First-principles data

With hybrid DFT (HSE06), we obtain for a B dopant on a Si site adjacent to an O monovacancy in alpha-quartz silicon(IV) oxide (in its lowest form at each charge) (remark: not checked against measurements) a lowest principal elastic dipole moment at charge +1 and EF = Ev (positive sign: defect expands the lattice) of -7.7 eV, a middle of the three eigenvalues of the elastic dipole P, charge state q = +1, Fermi level pinned at the VBM, P > 0 for expansion of -3.3 eV and a maximum principal elastic dipole, charge +1, EF − E_VBM = 0 (positive for expansion) of 3.2 eV.

With DFT (r2SCAN), we obtain for P on C's site next to interstitial N in 4H-SiC [P63mc] (in its lowest form at each charge) (remark: not checked against measurements) a minimum principal component of the elastic dipole tensor for q = 0 (positive = expansive) of 20.4 eV, a median of the three elastic dipole tensor eigenvalues for the defect with charge 0 (positive when the crystal tends to expand) of 25.2 eV and a highest principal component of the elastic dipole tensor, P_max (charge state 0, positive for expansion of the host) of 47.3 eV.

Calculations on H at an interstitial site adjacent to H at an interstitial site in beta-trisilicon tetranitride (in its lowest form at each charge) with hybrid DFT (HSE06) (remark: not checked against measurements) yield a minimum principal component of the elastic dipole tensor for q = 0 (positive = expansive) of -0.7 eV, a median of the three elastic dipole tensor eigenvalues for the defect with charge 0 (positive when the crystal tends to expand) of 2.8 eV and a highest principal component of the elastic dipole tensor, P_max (charge state 0, positive for expansion of the host) of 2.8 eV.

With hybrid DFT (HSE06), we obtain for a N dopant on an O site in theta-aluminum(III) oxide [C2/m] (in its lowest form at each charge) (remark: not checked against measurements) a lowest principal elastic dipole moment at charge -1 and EF = Ev (positive sign: defect expands the lattice) of 3.2 eV, a middle of the three eigenvalues of the elastic dipole P, charge state q = -1, Fermi level pinned at the VBM, P > 0 for expansion of 4.5 eV and a maximum principal elastic dipole, charge -1, EF − E_VBM = 0 (positive for expansion) of 5.5 eV.

Calculations on C at an interstitial site in wurtzite aluminium nitride [P6_3mc] (in its lowest form at each charge) with DD-r2SCAN (remark: the spin is unsure; not checked against measurements) yield a minimum principal component of the elastic dipole tensor for q = 0 (positive = expansive) of 15.0 eV, a median of the three elastic dipole tensor eigenvalues for the defect with charge 0 (positive when the crystal tends to expand) of 15.5 eV and a highest principal component of the elastic dipole tensor, P_max (charge state 0, positive for expansion of the host) of 23.4 eV.

With hybrid DFT (HSE06), we obtain for a F dopant on an O site adjacent to an O monovacancy in m-zirconium(IV) oxide (in its lowest form at each charge) (remark: not checked against measurements) a lowest principal elastic dipole moment at charge -1 and EF = Ev (positive sign: defect expands the lattice) of -3.0 eV, a middle of the three eigenvalues of the elastic dipole P, charge state q = -1, Fermi level pinned at the VBM, P > 0 for expansion of 0.6 eV and a maximum principal elastic dipole, charge -1, EF − E_VBM = 0 (positive for expansion) of 8.4 eV.

Calculations on Pd on Si's site in diamond cubic Si [Fd-3m] (in its lowest form at each charge) with hybrid DFT (HSE06) (remark: the spin is unsure) yield a minimum principal component of the elastic dipole tensor for q = 0 (positive = expansive) of -6.5 eV, a median of the three elastic dipole tensor eigenvalues for the defect with charge 0 (positive when the crystal tends to expand) of -6.2 eV and a highest principal component of the elastic dipole tensor, P_max (charge state 0, positive for expansion of the host) of 8.7 eV.

With DD-r2SCAN, we obtain for the O self-interstitial adjacent to the O self-interstitial in HfO2 (hafnium(IV) oxide) [Pca2_1] (in its lowest form at each charge) (remark: not checked against measurements) a lowest principal elastic dipole moment at charge -2 and EF = Ev (positive sign: defect expands the lattice) of 6.3 eV, a middle of the three eigenvalues of the elastic dipole P, charge state q = -2, Fermi level pinned at the VBM, P > 0 for expansion of 20.7 eV and a maximum principal elastic dipole, charge -2, EF − E_VBM = 0 (positive for expansion) of 34.2 eV.